First-principles data

crystal  space group  system  theory  remark  result
RbCuMnTe₂  I4̄m2, #119  -  r²SCAN+rVV10  -  specific isochoric heat capacity cv at T = 298 K 0.265 kJ/(kg K)
open-framework elemental silicon (Si24)  -  holes  r²SCAN + spin-orbit coupling  The undoped crystal's own electrons and holes change the coefficient by 10 μV/K or more up to 10¹⁹ per cm³ at 900 K, and the second set's often at heavier doping and lower temperature too. Those values hang on the gap, and on giving electrons and holes the same relaxation time. r2SCAN usually makes a gap too narrow. HSE06 gives these bands a gap of 1.03 eV  thermoelectric power at 600 K and a carrier density of 1e+18 cm⁻³ 481 μV/K; thermoelectric power at 600 K and a carrier density of 1e+19 cm⁻³ 292 μV/K; thermoelectric power at 600 K and a carrier density of 1e+20 cm⁻³ 118 μV/K
LiIrF₆  R3̄, #148  -  r²SCAN  -  mean phonon frequency ⟨ω⟩ for Li atoms 304 cm^-1; mean phonon frequency ⟨ω⟩ for Ir atoms 197 cm^-1; mean phonon frequency ⟨ω⟩ for F atoms 318 cm^-1
BaPb  Cmcm, #63  -  r²SCAN + spin-orbit coupling  The undoped crystal's own electrons and holes change the coefficient by 10 μV/K or more up to 10²¹ per cm³ at 300 K, up to 10²¹ at 600 K and up to 10²¹ at 900 K, and the second set's often at heavier doping and lower temperature too. Those values, of which some even have their sign reversed, hang on the overlap, and on giving electrons and holes the same relaxation time. r2SCAN can close a real gap. HSE06 gives these bands no gap  undoped Seebeck coefficient at 300 K -8 μV/K; undoped Seebeck coefficient at 600 K -15 μV/K; undoped Seebeck coefficient at 900 K -23 μV/K
U2ZrS5  Pnma  at 600 K  r²SCAN  -  percentage ratio of third-order to harmonic forces under classical thermal sampling 24; percentage share of four-phonon interactions in the scattering of heat-conducting phonons 8; coherence contribution to lattice thermal conductivity in percent 18
ordered Mg₀.₅Zn₀.₅Se  Pmn2₁, #31  -  r²SCAN and r²SCAN+rVV10  -  maximum Pockels coefficient r_max 1.16 pm/V; max. electro-optic FOM (n³r) 14.0 pm/V; maximum electro-optic figure of merit n³r/ε (ε along the field) 1.70 pm/V
rock-salt tantalum(IV) carbide  -  -  r²SCAN  -  superconducting critical temperature Tc at μ* = 0.10 14 K; superconducting critical temperature Tc at μ* = 0.16 9.2 K
HfSiS  P4/nmm  -  r²SCAN  -  average on-site harmonic force constant for hafnium 210 N/m; average on-site harmonic force constant for silicon 176 N/m; average on-site harmonic force constant for sulfur 157 N/m
SrAl2Se4  Cccm  -  r²SCAN  -  lattice dilation term of the bandgap temperature coefficient at 300 K 0.00 meV/K; band gap shift due to zero-point lattice expansion -2 meV; implicit (lattice dilation) shift of Eg at 300 K from its static-lattice value 0.00 meV
Na₄OsH₆  R3̄c, #167  at 300 kelvin  r²SCAN  -  grain-interior phonon thermal conductivity parallel to a at 100 nm grain size 2.1 W m-1 K-1; b-axis lattice thermal conductivity of a single 100 nm grain 2.1 W m-1 K-1; phonon thermal conductivity in the c direction inside one 100 nm grain 2.9 W m-1 K-1
SrPtO₃  Cmcm, #63  at 300 kelvin  r²SCAN  -  κL along a 50 W m-1 K-1; b-direction phonon thermal conductivity kph 13 W m-1 K-1; LTC along the c-axis 22 W m-1 K-1
nickel orthotitanate  Fd3̄m, #227  -  r²SCAN+U  without LO-TO splitting  maximum zone-center phonon frequency (no LO-TO splitting) 766 cm^-1